[vdW-DF-cx] Mg4Au2Ag3 [P-3m1], neutral Au-site vacancy (VAu), 36-atom cell: density of states within about 0.4 eV of the Fermi energy = 0.285 states/eV per atom
[r2SCAN] In2GaAl4P7 [Imm2], Cd-on-In substitution (CdIn), 1 in 4: lattice constant a = 3.890 Å, cell length b = 27.73 Å, c = 5.662 Å, ⟨d_NN⟩ (dopant site, 4-fold coordination) = 2.543 Å, ΔV/V (per-atom volumes) = -0.234 %
[r2SCAN] Ti4Fe4Co3IrIn4 [P-43m]: density ρ = 9.282 g/cm³, average nearest-neighbor distance = 2.601 Å, lattice constant a = 6.059 Å, average nearest-neighbor distance around Ir (CN = 8) = 2.658 Å, average nearest-neighbor distance around Co (CN = 8) = 2.612 Å
[TM] In2AlSb3 [Pmmn], neutral interstitial Al (Al_i), 24-atom cell, from the pure elements (remark: doubtful: it includes the strain energy of another functional's geometry): E_f = 0.9 eV
[rev-vdW-DF2] ZrPdAg [I4mm], (100)-oriented surface, 8.7 Å film: vacuum work function = 4.2 eV
[PET-OMAD-S (machine-learned potential)] MgY3O [R-3m], Cd-on-Mg substitution (CdMg), 1 in 7: ΔE_sub = -0.6 eV
[MACE-MPA-0 (machine-learned potential)] PdNi5Te4Se4 [Imm2]: shear sound speed (polycrystalline) = 1.753 km/s, Debye characteristic temperature from elastic data = 215.5 K
[MACE-MPA-0 (machine-learned potential)] CoAgCu5 [R3m] (remark: without LO-TO splitting): highest optical phonon frequency at Γ = 230 1/cm
[vdW-DF-C09] NiAgCu4 [P-3m1], (10-10) surface, 9.0 Å film: magnetization M = 0.0 μ_B/atom
[HSE06] Pd3AuBi6Sb2 [R-3], (0001) surface, 7.9 Å film (remark: doubtful: the cells may differ in a second way, such as a distortion that only some of them made, so their differences needn't come from the stated change): density of states within about 0.2 eV of the Fermi energy = 0.415 states/eV per atom
[r2SCAN+SOC] CsZnAs [C2/m] (remark: doubtful): orientationally averaged effective hole mass (harmonic average) = 0.345 m0
[LDA] BeGaSiN3 [Cc]: enthalpy of formation = -1.2 eV per atom
[r2SCAN+rVV10] TiMnGaC [P-6m2], neutral C-site vacancy (VC), 32-atom cell, from the pure elements (remark: doubtful: it includes the strain energy of another functional's geometry): E_f = 1.7 eV
[vdW-DF-cx] HfTi2In [P4/mmm]: density of states within about 0.4 eV of the Fermi energy = 1.196 states/eV per atom
[PBEsol] Au8Ag [I4/mmm] (remark: without LO-TO splitting): highest optical phonon frequency at Γ = 146 1/cm
[r2SCAN] Al4PAsSb2 [Amm2]: lattice constant a = 4.153 Å, cell length b = 8.303 Å, c = 11.77 Å, density ρ = 3.742 g/cm³, average nearest-neighbor distance = 2.493 Å, average nearest-neighbor distance around Al (CN = 4) = 2.547 Å
[LDA] Ca6Sn2NF [I4/mmm], Ge-on-Sn substitution (GeSn), 1 in 6 (remark: doubtful: it includes the strain energy of another functional's geometry): ΔE_sub = 0.5 eV
[HISS+SOC] CsAc2F7 [Cmmm], (100)-oriented surface, 7.8 Å film: CBM depth below vacuum = 1.2 eV
[r2SCAN+D3(BJ)] MgAu2F8 [C2/m], O substituting for F (site 1 of 3), 1 in 24: total magnetization of the cell = 1 μB, highest spin magnetic moment among all atomic sites = 0.766 μB
[EV93] BaMn3As3 [P63/m], (0001)-oriented surface, 10.2 Å film (remark: doubtful): magnetization M = 0.1 μ_B/atom
[r2SCAN] MgLa2Ni4Ge3 [P-4m2], neutral La vacancy, 30-atom cell, from the pure elements: E_f = 4.2 eV
[PBEsol] Nb5WC3N3 [P3m1], O-on-N substitution (ON) (site 2 of 3), 1 in 12: density of states within about 0.4 eV of the Fermi energy = 0.358 states/eV per atom
[r2SCAN] Ti3Ir2NiIn2Al [Amm2], (010)-oriented surface, 19.0 Å film: average nearest-neighbor distance = 2.548 Å, vertical distance between the film's topmost and bottommost nuclei = 17.01 Å, shortest interatomic distance = 2.352 Å
[r2SCAN+SOC] MgYRh [Pnma], Zn-on-Mg substitution (ZnMg), 1 in 8 (remark: doubtful: it includes the strain energy of another functional's geometry): ΔE_sub = -0.2 eV